Calculated properties

With r2SCAN meta-GGA, we obtain for amorphous Si0.7Al0.3O1.13N0.48 on 4H-SiC (remark: a learned potential made the glass) a dielectric layer mass density of 2.46 g cm⁻³ and a gate dielectric optical permittivity ε_opt of 2.62.

With r2SCAN meta-GGA, we obtain for 4H-SiC with an amorphous Ba0.6Nd0.4O1.2 overlayer (remark: a learned potential made the glass) a dielectric layer mass density of 5.57 g cm⁻³ and a gate dielectric optical permittivity ε_opt of 3.71.

Calculations on amorphous ScYO3 on 4H-SiC with r2SCAN meta-GGA (remark: a learned potential made the glass) yield a dielectric layer mass density of 4.40 g cm⁻³ and a gate dielectric optical permittivity ε_opt of 3.98.

With r2SCAN meta-GGA, we obtain for 4H-SiC with an amorphous Mg0.5Si0.5O1.09N0.27 overlayer (remark: a learned potential made the glass) a dielectric layer mass density of 2.67 g cm⁻³ and a gate dielectric optical permittivity ε_opt of 2.71.

Calculations on 4H-SiC with an amorphous Al0.5La0.5O1.09N0.27 overlayer with r2SCAN meta-GGA (remark: a learned potential made the glass) yield a dielectric layer mass density of 4.87 g cm⁻³ and a gate dielectric optical permittivity ε_opt of 3.90.

Calculations on amorphous Ta0.6Nd0.4O1.28N0.55 on 4H-SiC with r2SCAN meta-GGA (remark: a learned potential made the glass) yield a dielectric layer mass density of 7.68 g cm⁻³ and a gate dielectric optical permittivity ε_opt of 4.96.

Calculations on 4H-SiC with an amorphous Al0.8Si0.2O0.97N0.42 overlayer with r2SCAN meta-GGA (remark: a learned potential made the glass) yield a dielectric layer mass density of 2.76 g cm⁻³ and a gate dielectric optical permittivity ε_opt of 2.94.

With r2SCAN meta-GGA, we obtain for 4H-SiC with an amorphous Al0.7Si0.3N1.1 overlayer (remark: a learned potential made the glass) a dielectric layer mass density of 2.84 g cm⁻³ and a gate dielectric optical permittivity ε_opt of 4.03.

With r2SCAN meta-GGA, we obtain for 4H-SiC with an amorphous BeZrO3 overlayer (remark: a learned potential made the glass) a dielectric layer mass density of 4.42 g cm⁻³ and a gate dielectric optical permittivity ε_opt of 3.89.

Calculations on 4H-SiC with an amorphous Si0.8Al0.2O1.38N0.35 overlayer with r2SCAN meta-GGA (remark: a learned potential made the glass) yield a dielectric layer mass density of 2.41 g cm⁻³ and a gate dielectric optical permittivity ε_opt of 2.46.

Calculations on 4H-SiC with an amorphous Ca2Ta2O7 overlayer with r2SCAN meta-GGA (remark: a learned potential made the glass) yield a dielectric layer mass density of 5.41 g cm⁻³ and a gate dielectric optical permittivity ε_opt of 3.30.

With r2SCAN meta-GGA, we obtain for 4H-SiC with an amorphous Ta0.9Zr0.1O1.49N0.64 overlayer (remark: a learned potential made the glass) a dielectric layer mass density of 7.67 g cm⁻³ and a gate dielectric optical permittivity ε_opt of 5.26.